| Formula | Symmetry | System | Theory | Result |
|---|---|---|---|---|
| Ba₂YInSe₅ | Cmc2₁, No. 36 | free holes | HSE06 + SOC | thermoelectric power at 300 K and a carrier density of 1e+18 cm⁻³ 477 μV K⁻¹; thermoelectric power at 300 K and a carrier density of 1e+19 cm⁻³ 286 μV K⁻¹; thermoelectric power at 300 K and a carrier density of 1e+20 cm⁻³ 134 μV K⁻¹; thermoelectric power at 300 K and a carrier density of 1e+21 cm⁻³ 37 μV K⁻¹ |
| epsilon-tantalum nitride | P6̄2m, No. 189 | mobile electrons | HSE06 + SOC | thermoelectric power at 300 K and a carrier density of 1e+18 cm⁻³ -1 μV K⁻¹; thermoelectric power at 300 K and a carrier density of 1e+19 cm⁻³ -1 μV K⁻¹; thermoelectric power at 300 K and a carrier density of 1e+20 cm⁻³ -1 μV K⁻¹; thermoelectric power at 300 K and a carrier density of 1e+21 cm⁻³ -1 μV K⁻¹ |
| SnH5C2PO3 | Cc | electrons | HSE06 + SOC | thermoelectric power at 300 K and a carrier density of 1e+18 cm⁻³ -571 μV K⁻¹; thermoelectric power at 300 K and a carrier density of 1e+19 cm⁻³ -372 μV K⁻¹; thermoelectric power at 300 K and a carrier density of 1e+20 cm⁻³ -176 μV K⁻¹; thermoelectric power at 300 K and a carrier density of 1e+21 cm⁻³ -28 μV K⁻¹ |
| cubic potassium hexafluorosilicate | - | mobile electrons | HSE06 + SOC | thermoelectric power at 300 K and a carrier density of 1e+18 cm⁻³ -419 μV K⁻¹; thermoelectric power at 300 K and a carrier density of 1e+19 cm⁻³ -227 μV K⁻¹; thermoelectric power at 300 K and a carrier density of 1e+20 cm⁻³ -76 μV K⁻¹ |